Computed values

B<sub>3</sub>Ir<sub>3</sub>Ni (R-3) by r²SCAN → unscreened plasma energy of free electrons 2.33 eV, least unscreened plasma energy over polarisations 2.22 eV, plasmonic quality −ε1/ε2 at 633 nm 0.00, sunlight absorbed by an opaque piece 42 %, daylight through a 10 nm film 25 %, width of hyperbolic range 0.00 eV
CrFeV<sub>2</sub> (Fm-3m) by r²SCAN → unscreened plasma energy of free electrons 4.38 eV, lowest plasmon 10.31 eV, sunlight absorbed by an opaque piece 41 %, daylight through a 10 nm film 17 %, mean interband ε2 from 800 to 2500 nm 41
PtTa<sub>2</sub> (Fmmm) by r²SCAN → unscreened plasma energy of free electrons 5.77 eV, least unscreened plasma energy over polarisations 5.28 eV, lowest plasmon 15.83 eV, sunlight absorbed by an opaque piece 40 %, daylight through a 10 nm film 16 %, width of hyperbolic range 0.00 eV
Ge<sub>3</sub>PdY (Cmmm) by r²SCAN → unscreened plasma energy of free electrons 4.36 eV, least unscreened plasma energy over polarisations 2.46 eV, lowest plasmon 14.53 eV, sunlight absorbed by an opaque piece 41 %, daylight through a 10 nm film 22 %, width of hyperbolic range 0.00 eV
CuLi<sub>2</sub>Sn<sub>2</sub> (I4<sub>1</sub>/amd) by r²SCAN → unscreened plasma energy of free electrons 5.07 eV, least unscreened plasma energy over polarisations 4.65 eV, lowest plasmon 13.47 eV, sunlight absorbed by an opaque piece 43 %, daylight through a 10 nm film 43 %, width of hyperbolic range 0.00 eV
Pt<sub>4</sub>Sc<sub>2</sub>Si<sub>3</sub>Zn (P-4m2) by r²SCAN → unscreened plasma energy of free electrons 4.01 eV, least unscreened plasma energy over polarisations 3.41 eV, lowest plasmon 18.81 eV, plasmonic quality −ε1/ε2 at 633 nm 0.14, sunlight absorbed by an opaque piece 44 %, daylight through a 10 nm film 33 %
Cu<sub>2</sub>Hf<sub>3</sub>Rh (Cmmm) by r²SCAN → unscreened plasma energy of free electrons 4.22 eV, least unscreened plasma energy over polarisations 3.46 eV, lowest plasmon 14.14 eV, plasmonic quality −ε1/ε2 at 633 nm 0.44, sunlight absorbed by an opaque piece 39 %, daylight through a 10 nm film 35 %
Ag<sub>5</sub>Ca<sub>2</sub> (Ibam) by r²SCAN → unscreened plasma energy of free electrons 4.46 eV, least unscreened plasma energy over polarisations 4.19 eV, lowest plasmon 9.09 eV, plasmonic quality −ε1/ε2 at 633 nm 1.9, sunlight absorbed by an opaque piece 22 %, daylight through a 10 nm film 48 %
NiZn<sub>3</sub> (I4/mmm) by r²SCAN → unscreened plasma energy of free electrons 7.12 eV, least unscreened plasma energy over polarisations 6.64 eV, lowest plasmon 13.58 eV, sunlight absorbed by an opaque piece 32 %, daylight through a 10 nm film 26 %, width of hyperbolic range 0.00 eV
Co2ZrIn (Fm-3m) by r²SCAN → unscreened plasma energy of free electrons 3.73 eV, lowest plasmon 14.48 eV, sunlight absorbed by an opaque piece 50 %, daylight through a 10 nm film 22 %, mean interband ε2 from 800 to 2500 nm 17
La2Cu4InGe3 (P-4m2) by r²SCAN → unscreened plasma energy of free electrons 4.60 eV, least unscreened plasma energy over polarisations 3.56 eV, lowest plasmon 13.82 eV, sunlight absorbed by an opaque piece 44 %, daylight through a 10 nm film 26 %, width of hyperbolic range 0.00 eV
PtSiSn<sub>2</sub>Sr (I4mm) by r²SCAN → unscreened plasma energy of free electrons 4.13 eV, least unscreened plasma energy over polarisations 4.01 eV, lowest plasmon 13.30 eV, sunlight absorbed by an opaque piece 42 %, daylight through a 10 nm film 21 %, width of hyperbolic range 0.00 eV